With r2SCAN meta-GGA, we obtain for HgN$_2$ (space group #12) a calculated band gap of 1.1 eV.
Calculations on C$_2$P$_2$Te$_3$ (space group #62) with HSE06 hybrid DFT yield a calculated band gap of 0.6 eV.
Calculations on Au$_4$Li$_4$Ge (space group #139) with HSE06 hybrid DFT yield a calculated band gap of 0.0 eV.
Calculations on SrInAs (space group #187) with HSE06 hybrid DFT yield a calculated band gap of 0.0 eV.